DFT results

formula	space group	system	theory	remark	result
monoclinic hafnium(IV) oxide	P2_1/c, No. 14	O_i-W_Hf pair, charge -1, spin 1/2, about C1 symmetry, nucleus: O with 1 W at 1.96 Å and 3 Hf at 2.18 to 2.83 Å, 1.96 Å from the atom with the most spin	r2SCAN on HSE06 geometries	in a test radical the isotropic part was over 25% off the all-electron value	isotropic ¹⁷O hyperfine coupling a -4.13 MHz; axial ¹⁷O hyperfine coupling b (A∥ = a + 2b) -5.97 MHz
hafnium zirconate	Pc, No. 7	Ti_Hf-Mg_Hf pair, polar orthorhombic phase, Hf and Zr in alternate (001) planes, charge -1, spin 1/2, about C1 symmetry, nucleus: O with 2 Hf at 2.02 to 2.21 Å and 1 Zr at 2.16 Å, 2.64 Å from the atom with the most spin	r2SCAN on HSE06 geometries	this charge is never the stable one; in a test radical the isotropic part was over 25% off the all-electron value	isotropic ¹⁷O hyperfine coupling a -14.7 MHz; axial ¹⁷O hyperfine coupling b (A∥ = a + 2b) -13.1 MHz
monoclinic zirconium(IV) oxide	P2_1/c, No. 14	Ti_Zr-Ca_Zr pair, charge -1, spin 1/2, about C1 symmetry, nucleus: O with 1 Ti at 1.86 Å, 1 Zr at 2.14 Å and 1 Ca at 2.56 Å, 2.17 Å from the atom with the most spin	HSE06 hybrid DFT	this charge is never the stable one	isotropic ¹⁷O hyperfine coupling a -50.8 MHz; axial ¹⁷O hyperfine coupling b (A∥ = a + 2b) -62.5 MHz; quadrupole coupling eQVzz/h of ¹⁷O -6.00 MHz; field-gradient asymmetry η 0.54; net spin on the atom (in its Voronoi cell) 0.392 electrons; net s spin on the atom (in its PAW sphere) 0.009 electrons
corundum (aluminum(III) oxide)	-	O_i-La_Al pair, charge +2, spin 1, about C1 symmetry, nucleus: O with 3 Al at 1.85 to 1.95 Å and 1 La at 2.54 Å, 6.03 Å from the atom with the most spin	PBEsol on HSE06 geometries	-	isotropic ¹⁷O hyperfine coupling a -7.00 MHz; axial ¹⁷O hyperfine coupling b (A∥ = a + 2b) -6.91 MHz; quadrupole coupling eQVzz/h of ¹⁷O 2.04 MHz; net spin on the atom (in its Voronoi cell) 0.096 electrons